When SnIn3Ba2 (100) in Cm, #8 (Ba-terminated, with In beneath) is calculated with r²SCAN, the avg. surface energy γs is 0.55 J/m² and the mean direction-averaged surface stress (tensile positive) is 0.3 N/m.